Calculated properties

| Compound | Symmetry | Theory | Remark | Energy of mixing from AuSn4 and AuIn4 in the Ccce structure [meV/atom] |
|---|---|---|---|---|
| Au2In5Sn3 | P1, No. 1 | PBEsol+D3(BJ) | doubtful: it includes the strain energy of another functional's geometry | -13.61 |